GeIn2S2Te2 (I-4m2, No. 119), at the lattice parameters of GeSc2S2Te2; GGA-PBEsol; density of states N(E) averaged over approximately EF ± 0.2 eV 0.269 states/eV per atom
antifluorite potassium selenide; PBEsol+SOC (remark: doubtful); hole effective mass (harmonic mean over directions) 2.818 m_e